Calculated properties

[rev-vdW-DF2] Ge2TeSe (Pmc21), sheet, 2 layers (remark: doubtful: the cells may differ in a second way, such as a distortion that only some of them made, so their differences needn't come from the stated change): calculated bandgap energy = 0.51 eV